Calculated properties

| formula | symmetry | system | theory | remark | result |
|---|---|---|---|---|---|
| Cr3Si | Fm-3m | (110) surface, 6.0 Å film | DFT (PBEsol) | doubtful | average distance from each atom to its closest neighbor 2.412 Å; slab thickness between the outermost nuclei 4.269 Å; shortest interatomic distance 2.345 Å |
| ZrVC2 | P4/mmm, No. 123 | P-on-C substitution (P_C) (next to 4 V and 2 Zr), 1 out of 16 | DFT (PBE) | doubtful: it includes the strain energy of another functional's geometry | ΔE_sub -0.17 eV |
| TiNi3-type ThPd3 | - | - | r²SCAN+SOC | - | electronic density of states near the Fermi level (within about 0.4 eV) 0.211 states/eV per atom |
| Si2CGe | Cm, No. 8 | (010) surface, slab thickness = 5.2 Å | DFT (PBE) | doubtful: it includes the strain energy of another functional's geometry | surface energy 0.85 J m⁻² |
| PdRuSi | P-62m, No. 189 | - | DFT (PBEsol) | - | E_f -0.42 eV per atom |
| In2GaAl2P5 | R3m | - | BLYP | - | calculated minimum direct band gap 1.074 eV |
| rhombohedral SbI3 | R-3 | sheet, 2 layers | DFT-LDA | - | VBM depth below vacuum 6.21 eV |
| Hf2S3Se | Cm | sheet, 1 layer | HSE06 hybrid DFT | - | VBM depth below vacuum 6.51 eV |